Computed values

r2SCAN meta-GGA predicts that a Ca dopant on an Y site paired with a Ca dopant on an Y site (CaY–CaY) in cubic yttria (lowest-energy structure taken separately for each charge) (remark: not checked against measurements) has a P$_{min}$ (q = 0), lowest principal value of the elastic dipole tensor P$_{ij}$ (P > 0 for expansion) of 0.0 eV, an intermediate principal elastic dipole component, charge 0 (sign convention: positive = expansive) of 8.8 eV and a largest principal value of the elastic dipole tensor in charge state 0 (positive for lattice expansion) of 10.8 eV.
DFT (PBEsol) gives the O vacancy paired with a C dopant on an O site (VO–CO) in wurtzite beryllium oxide (P6$_{3}$mc, no. 186) (ground-state configuration along the migration path) (remark: a rival form or path lies close; not checked against measurements) a lowest principal value of the elastic dipole tensor for q = -2, E$_{F}$ = E$_{VBM}$ (positive = expansive) of -0.6 eV, a P$_{2}$ (principal elastic dipole components ordered P$_{1}$ ≤ P$_{2}$ ≤ P$_{3}$, positive = expansive), q = -2, E$_{F}$ = E$_{VBM}$ of 13.5 eV and an elastic dipole tensor, max. principal value (q = -2, E$_{F}$ at VBM, > 0 for expansion) of 16.0 eV.
r2SCAN meta-GGA gives a Nb dopant on a Zr site paired with a Ge dopant on a Zr site (NbZr–GeZr) in m-zirconium dioxide (lowest-energy structure taken separately for each charge) (remark: not checked against measurements) a lowest principal value of the elastic dipole tensor for q = +1, E$_{F}$ = E$_{VBM}$ (positive = expansive) of -20.4 eV, a P$_{2}$ (principal elastic dipole components ordered P$_{1}$ ≤ P$_{2}$ ≤ P$_{3}$, positive = expansive), q = +1, E$_{F}$ = E$_{VBM}$ of -11.5 eV and an elastic dipole tensor, max. principal value (q = +1, E$_{F}$ at VBM, > 0 for expansion) of -1.8 eV.
HSE06 hybrid DFT predicts that a vanadium dopant on a Si site paired with a P dopant on a Si site in 4H-silicon carbide (P6$_{3}$mc, no. 186) (lowest-energy structure taken separately for each charge) (remark: not checked against measurements) has a lowest principal value of the elastic dipole tensor for q = +1, E$_{F}$ = E$_{VBM}$ (positive = expansive) of -4.3 eV, a P$_{2}$ (principal elastic dipole components ordered P$_{1}$ ≤ P$_{2}$ ≤ P$_{3}$, positive = expansive), q = +1, E$_{F}$ = E$_{VBM}$ of 2.4 eV and an elastic dipole tensor, max. principal value (q = +1, E$_{F}$ at VBM, > 0 for expansion) of 6.4 eV.